| compound | method | shortest distance to an Ir atom at the most stable adsorption site [Å] | perpendicular height over the clean surface's highest atom, in the most favorable site [Å] | Bader partial charge at the energetically preferred site [e] | absolute Hirshfeld spin moment of the adatom at its most stable site [μ_B] | energy of the hcp hollow relative to the fcc hollow [eV] |
|---|---|---|---|---|---|---|
| a single Mn adatom on Ir(111) | r2SCAN+rVV10 | 2.53 | 1.97 | 0.83 | 4.43 | -0.050 |